formula	space group	case	method	remark	result
W3TaSe6Te2	P3m1, No. 156	Cl(Se) (site 6 of 6), 1 out of 18	MACE-MPA-0 (machine-learned potential)	doubtful: it includes the strain energy of another functional's geometry	substitution energy 0.4 eV
HfV6Sn6 intermetallic	P6/mmm, No. 191	(10-11) face, 12.4 Å slab	optB88-vdW	-	WF 4.5 eV
MoPd3	I4/mmm	(100) surface, 5.7 Å film	vdW-DF3-opt2	-	calculated band gap Eg 0.0 eV
WSi4C5	P3m1, No. 156	Ge(Si) (site 2 of 4), 1 out of 16	SevenNet-l3i5 (machine-learned potential)	-	substitution energy 1.5 eV
tetragonal perovskite strontium hafnate	-	Lu(Hf), 1 out of 6	r2SCAN	-	net μ_spin per cell 0.981 μB; largest single-site spin moment (m_max) 0.200 μB
Ga2SbBi	P-4m2, No. 115	Ga(Sb)^{0}, vs. pure elements, 32 atoms/cell	PET-OMat-S+D3(BJ) (machine-learned potential)	-	formation energy 0.7 eV
Sr2Cs2PAs	P4mm, No. 99	Si(As), with 25% silicon	PBEsol+SOC	doubtful: differences from other cells or methods may come from unequal k-meshes, smearings or other settings	largest single-site spin moment (m_max) 0.168 μB
VMoB2	Pmc21	-	r2SCAN	-	polycrystalline transverse sound velocity 5.419 km s⁻¹; elastic Debye temperature θD 837.5 K